When the Σ81 (778)[1-10] symmetric tilt grain boundary in bcc Ta is calculated with r2SCAN meta-GGA (remark: a lower structure may exist; may depend on the cell's size), the nearest-neighbor Ta-Ta distance is 2.59 Å.
When Ta at the Σ3(110) twist GB in bcc Mo (replacing Mo, 4.75 solute atoms per nm²) is calculated with r2SCAN meta-GGA (remark: the solute's site lies off the boundary plane), the nearest-neighbor Ta-Ta distance (shortest) is 2.73 Å, the minimum Ta–Mo separation is 2.76 Å, the Q$_{Bader}$ of solute Ta is 0.47 e and the normal expansion relative to the clean grain boundary is 0.06 Å.